tetragonal FePd2Pt9 in P4/mmm was studied in r2SCAN meta-GGA, where its states at Fermi level with spin-orbit coupling equals 1.14 per eV per atom.